Within r²SCAN+rVV10, a surface Si atom (bonded to 2 Si and 4 Ti, and to W of the adsorbate; 0.1 Å above the adsorbate-free surface's top heavy atom; one of 2 alike) beside reacted WCl6 (split into Cl3W (on Si and Ti) and 3 × Cl (on Ti)) on clean C54-TiSi2(001) (surface coverage 0.64 nm⁻²) (remark: the thin slab distorts; the surface is metastable, as it has a lower form; other products may be lower) is found to have a Si-Si bond length (min) of 2.56 angstrom, an upper end of the Si–Si bond-length range of 2.57 angstrom, a shortest Si–Ti bond of 2.61 angstrom, a longest Si-Ti bond distance of 2.79 angstrom and a distance from surface Si to the bonded W atom of the adsorbate of 2.45 angstrom.